DFT results

Compound, Symmetry, System, Theory, Frequency below which heat is carried in 100 nm grains (50%) [cm-1], Frequency below which heat is carried in 100 nm grains (90%) [cm-1]
BaNi(SeO4)2, R-3, 300 K, r2SCAN+U, 70, 185
AgGaSiS4, I-4, at 300 K, r²SCAN, 44, 113
TiSnNbO6, P-31c, 300 K, r2SCAN+U, 90, 271
Cu2BeSiSe4, I-42m, 300 K, r²SCAN, 60, 118
HoSI, Pmmn, at 300 K, r2SCAN+rVV10, 62, 237
Ba4PdP2, I-42d, 300 K, r2SCAN+rVV10, 35, 92
Y2ZrS5, Pnma, 300 K, r²SCAN, 66, 167
Ba2La2NiTe2O12, R-3, 300 K, r2SCAN+U, 55, 170
Cu2BeSiTe4, I-42m, 300 K, r2SCAN+rVV10, 57, 94
CdIn4Sb4Se, R3m, at 600 K, r2SCAN+rVV10, 37, 88
Tm2O2(CN2), P-3m1, 300 K, r²SCAN, 91, 189
TaMnFeGe, F-43m, 300 K, r²SCAN, 119, 244